Calculated properties

LAK predicts that sulphur in P3121, #152 (remark: doubtful: it relaxed to a cell whose proportions differ from the given one's by over 8%) has a lowest q = 0 optical phonon frequency ν_opt (minus sign if imaginary) of 99.83 cm-1.
SevenNet-0 (machine-learned potential) gives ordered NaTa0.5Nb0.5O3 in R3, #146 a lowest q = 0 optical phonon frequency ν_opt (minus sign if imaginary) of 72.65 cm-1.
GGA-PBEsol gives PdAu in R-3m, #166 a lowest q = 0 optical phonon frequency ν_opt (minus sign if imaginary) of 85.18 cm-1.
GGA-PBE predicts that lanthanum trifluoride in Pnma, #62 (+0.5% uniaxial deformation along [100]) has a lowest q = 0 optical phonon frequency ν_opt (minus sign if imaginary) of 75.12 cm-1.